Task: estimate the PBE0-D3(BJ)/SMD//B3LYP-D4 result for Si–H bond cleavage in SiF3-H by NH2O⁻ in aqueous solution (3 additional explicit water molecules, 1 M etchant, associative mechanism) (remark: this method missed its lab check; the change with temperature is unreliable).
Answer: log10(k_Eyring/s⁻¹) per bond at 80 °C with 1 mol/L etchant 5.7

Task: estimate the r2SCAN result for cleavage through a sheet of Rh on Mo sites in the (100) plane of Mo (space group Im-3m) (2.52 Rh per nm² or 1 per 4 primitive cells of the plane, neutral cell, cut between atomic planes 1.58 Å apart) (remark: r2SCAN probably overstates the clean faces' magnetism).
Answer: largest local moment μ_max for a cleavage gap opened by 2.2 Å without relaxation 0.62 Bohr magnetons and largest magnetic moment on any atom after complete rigid separation 0.69 Bohr magnetons

Q: What does r²SCAN+rVV10 give for the reaction 1/2 H2(g) → H(surface) on bare rutile SnO2(110) after adsorption of 3.1 H per nm² (lateral cell area of 1.29 nm²) (remark: not checked against measurements; a rebuilt layer, which a real surface needn't reach; electrons probably enter the slab's conduction band, so it's sensitive to the cell and method; sensitive to the slab's thickness)?
A: The mean ΔE_rxn from zero up to this coverage is -0.94 eV and the incremental reaction energy, averaged from 1.6 per nm² up to this coverage is -0.80 eV.

Task: estimate the r²SCAN+rVV10 on rescaled rev-vdW-DF2 geometries result for the chlorine atom adsorbed on the Si termination of TaSi2(10-12) (Cl areal density 1.0 nm⁻², minimum-energy site) (remark: the same calculation in rev-vdW-DF2 missed its lab check on pure metals; a host atom moved far off its site).
Answer: E_ads(Cl) with μ_Cl = E(HCl, g) − ½ E(H2, g), negative if exothermic -1.32 eV

Task: estimate the PBEsol at r²SCAN's lattice result for a Li dopant on a Hf site in monoclinic hafnia (charge -3, C1 symmetry, atom: the defect's Li, with 4 O as neighbours).
Answer: highest local vibrational mode (LVM) frequency with only this atom allowed to move 379 cm-1

Task: estimate the PBEsol ΔSCF on r²SCAN+rVV10 geometries result for a surface Ti atom (bonded to 5 N, and to N of the adsorbate; 0.2 Å above the adsorbate-free surface's top heavy atom) beside the adsorbed product of the step Zr(NEtMe)4 → Zr(NEtMe)3* + NEtMe* on clean TiN(100) slab (adsorbed at an areal density of 0.86/nm²) (remark: its lab check passed, but had no case like this; the product may have lower forms).
Answer: ΔBE(Ti 2p3/2) vs. the substrate peak 0.41 eV

Q: What does HSE06-D3(BJ)//r²SCAN+rVV10 give for the reaction TiCl4 → TiCl3* + Cl* (dissociative adsorption) on bare GaN(10-10) (periodic cell with a 0.99 nm² cross section) (remark: r2SCAN+rVV10 missed its lab check on barriers; a higher saddle may lie on the way; other bonds change too; the saddle covers only a later part of the step; the saddle covers only part of the step)?
A: The activation barrier for the reverse reaction is 0.29 eV.

Task: estimate the r2SCAN result for brittle cleavage parallel to the (11-20) crystallographic plane of silicon carbide (SiC) (space group P6_3mc) (4H phase, cut across a 1.54 Å interplanar gap, Si and C in the top layer of each surface).
Answer: decohesion stress at 0.15 Å opening without atomic relaxation 31.9 GPa, decohesion stress at 0.3 Å opening without atomic relaxation 49.1 GPa, decohesion stress at 0.45 Å opening without atomic relaxation 56.7 GPa, decohesion stress at 0.56 Å opening without atomic relaxation 58.1 GPa, decohesion stress at 0.6 Å opening without atomic relaxation 57.9 GPa and decohesion stress at 0.8 Å opening without atomic relaxation 53.8 GPa